DFT results

[LDA] SiGe (space group P63/mmc) (remark: doubtful: it includes the strain energy of another functional's geometry): energy relative to the Cm structure = 272.2 meV/atom